DFT results

## Mg₂Sc₂Au [I4/mmm]
PBEsol+SOC results
average DOS within approximately ±0.2 eV of the Fermi level: 0.981 states/eV per atom

## hcp Fe [P6₃/mmc]
r2SCAN results
average DOS within approximately ±0.2 eV of the Fermi level: 1.163 states/eV per atom
mean Fermi speed: 3.712 10⁵ m/s
G_H: 198.0 GPa
polycrystalline Young's modulus (Hill): 492.6 GPa
elastic constant C11: 588.3 GPa
elastic constant C12: 195.3 GPa
observed: Fe (Im-3m): shear modulus = 82 GPa (polycrystal, electrolytic), Young's modulus = 206 GPa (293 K)

## YIn₃AlN₅ [R3m]
r2SCAN results
m_h* (harmonic average over directions): 0.485 m0
G_H: 32.01 GPa
polycrystalline Young's modulus (Hill): 89.27 GPa
elastic constant C11: 215.4 GPa
elastic constant C12: 104.8 GPa

## Sc₂CF₂ [P3̄m1]
rVV10 results
electron effective mass: 0.63 m0

## MnCd₂ [P4/mmm]
LDA results
remark: not the ground state
calculated E_gap: 0.0 eV

## NaLi₂AcBi₂ [P3̄m1]
HSE06 results
calculated E_gap: 0.7 eV

## Ta₇Cr [I4/mmm]
HSE12s results
atomic volume: 17 Å³ per atom

## Pb₃Au₂Zn₂P₄ [P3̄m1]
HSE06 results
calculated E_gap: 0.0 eV

## SrWF6 [Fm-3m], started as Fm-3m
LDA results
remark: doubtful: the average over energy may be far from the value at the Fermi level itself, and can even change the other way
average DOS within approximately ±0.2 eV of the Fermi level: 1.840 states/eV per atom

## C₁₃H₁₂Cl₂N₂OZn [P1̄]
r²SCAN+D3(BJ) results
remark: doubtful: the cell isn't fully relaxed
calculated E_gap: 2.3 eV

## CrRh2Ni9 [P4/mmm]
MACE-MPA-0 (machine-learned potential) results
bulk modulus B_0: 211 GPa

## Hf2Ga3 [P-1]
PET-MAD-S 1.6 (machine-learned potential) results
G_H: 50.29 GPa
polycrystalline Young's modulus (Hill): 130.4 GPa
ν_H: 0.296
longitudinal sound speed in the polycrystalline material: 4.064 km s⁻¹
isotropic aggregate V_S: 2.188 km s⁻¹
elastic-constant Debye temperature T_D: 278.0 K

## TlAgCdS2 [P2/c]
PET-OMAD-S (machine-learned potential) results
ΔH_f: -0.3 eV atom⁻¹

## ScGe3O6H3 [R3m]
PBEsol results
atomic volume: 13 Å³ per atom

## ScNbO₄ [Cmmm], -1.6% [100] uniaxial strain
PBEsol results
atomic volume: 12 Å³ per atom

## cubic PbTiO₃ [Pm3̄m]
evGW0@r²SCAN results
calculated smallest direct gap: 3.322 eV
median photon energy hν for optical transitions: 7.270 eV